Mg4MnN4 (space group P-1) by DFT (r2SCAN) → largest local spin moment inside an integration sphere 2.25 μB